First-principles data

formula & space group & system & functional & principal ¹⁴N hyperfine value (smallest in size) [MHz] & principal ¹⁴N hyperfine value (middle in size) [MHz] & principal ¹⁴N hyperfine value (largest in size) [MHz] & core-polarization part of the isotropic ¹⁴N hyperfine coupling [MHz] \\
\hline
wurtzite AlN & P63mc & Pt on Al's site, charge +2, spin 1/2, about Cs symmetry, nucleus: N with 4 Al at 1.86 to 1.91 Å, 4.78 Å from the atom with the most spin, mean of 2 alike & HSE & 1.50 & 1.51 & 4.74 & -1.01 \\
wurtzite GaN & - & B–Zn complex ($\mathrm{B_{Ga}}$–$\mathrm{Zn_{Ga}}$), charge 0, spin 1/2, about C1 symmetry, nucleus: N with 4 Ga at 1.94 to 1.96 Å, 2.98 Å from the atom with the most spin & HSE & 2.34 & 2.35 & 9.76 & -2.37 \\
beta-Si$_3$N$_4$ & - & Ge–Si complex ($\mathrm{Ge_{Si}}$–$\mathrm{Si_{N}}$), charge +2, spin 1/2, on the N site with 3 Si at a mean 1.74 Å, about Cs symmetry, nucleus: N with 3 Si at 1.72 to 1.74 Å, 3.99 Å from the atom with the most spin, mean of 2 alike & HSE & 1.06 & 1.16 & 2.90 & -0.49 \\
zinc-blende BN & - & C–vacancy complex ($\mathrm{C_{B}}$–$\mathrm{V_{B}}$), charge -1, spin 1/2, about Cs symmetry, nucleus: N with 3 B at 1.47 to 1.48 Å, 2.75 Å from the atom with the most spin, mean of 2 alike & HSE & 6.10 & 6.15 & 19.5 & -4.14 \\